Simulation summary

With r²SCAN, we obtain for orthorhombic francium scandium fluoride FrScF4 in Cmcm, No. 63 a ⟨q_Bader⟩(Fr) of 0.95 e, a ⟨q_Bader⟩(Sc) of 2.26 e and a ⟨q_Bader⟩(F) of -0.80 e.
With r²SCAN+rVV10, we obtain for cubic francium silver bismuth chloride Fr2AgBiCl6 in Fm-3m, No. 225 a ⟨q_Bader⟩(Fr) of 0.89 e, a ⟨q_Bader⟩(Ag) of 0.66 e, a ⟨q_Bader⟩(Bi) of 1.71 e and a ⟨q_Bader⟩(Cl) of -0.69 e.
Calculations on monoclinic C1 Hf3 Se3 in P21/m, No. 11 with r²SCAN yield a ⟨q_Bader⟩(Hf) of 1.89 e, a ⟨q_Bader⟩(C) of -2.31 e and a ⟨q_Bader⟩(Se) of -1.12 e.
With r²SCAN+U+rVV10, we obtain for triclinic rubidium titanium bromide RbTiBr3 in P-1, No. 2 a ⟨q_Bader⟩(Rb) of 0.88 e, a ⟨q_Bader⟩(Ti) of 1.44 e and a ⟨q_Bader⟩(Br) of -0.77 e.
With r²SCAN, we obtain for orthorhombic Tb-Ni-Ga compound TbNiGa4 in Cmcm, No. 63 a ⟨q_Bader⟩(Tb) of 1.49 e, a ⟨q_Bader⟩(Ni) of -0.74 e and a ⟨q_Bader⟩(Ga) of -0.19 e.
Calculations on monoclinic Ba4 Ca1 Cr4 Cu2 F28 in C2, No. 5 with r²SCAN+U yield a ⟨q_Bader⟩(Ba) of 1.77 e, a ⟨q_Bader⟩(Ca) of 1.70 e, a ⟨q_Bader⟩(Cu) of 1.45 e, a ⟨q_Bader⟩(Cr) of 2.18 e and a ⟨q_Bader⟩(F) of -0.73 e.
With r²SCAN, we obtain for monoclinic silver bismuth selenide Ag5BiSe6 in C2/m, No. 12 a ⟨q_Bader⟩(Ag) of 0.41 e, a ⟨q_Bader⟩(Bi) of 1.12 e and a ⟨q_Bader⟩(Se) of -0.53 e.
With r²SCAN, we obtain for tetragonal N2 Si1 Sr1 in I-42d, No. 122 a ⟨q_Bader⟩(Sr) of 1.49 e, a ⟨q_Bader⟩(Si) of 3.14 e and a ⟨q_Bader⟩(N) of -2.32 e.
Calculations on hexagonal C2 S1 Sn1 V4 in P-6m2, No. 187 with r²SCAN yield a ⟨q_Bader⟩(V) of 1.34 e, a ⟨q_Bader⟩(Sn) of -0.57 e, a ⟨q_Bader⟩(C) of -1.81 e and a ⟨q_Bader⟩(S) of -1.16 e.
Calculations on trigonal radium strontium selenide Ra2SrSe3 in P-3m1, No. 164 with r²SCAN+rVV10 yield a ⟨q_Bader⟩(Ra) of 1.46 e, a ⟨q_Bader⟩(Sr) of 1.53 e and a ⟨q_Bader⟩(Se) of -1.48 e.
Calculations on orthorhombic lanthanum iridium palladium silicide La2IrPdSi4 in Amm2, No. 38 with r²SCAN yield a ⟨q_Bader⟩(La) of 1.54 e, a ⟨q_Bader⟩(Ir) of -2.02 e, a ⟨q_Bader⟩(Pd) of -1.18 e and a ⟨q_Bader⟩(Si) of 0.03 e.
With r²SCAN+rVV10, we obtain for monoclinic barium iridium nitride Ba6IrN in C2/m, No. 12 a ⟨q_Bader⟩(Ba) of 0.64 e, a ⟨q_Bader⟩(Ir) of -2.02 e and a ⟨q_Bader⟩(N) of -1.83 e.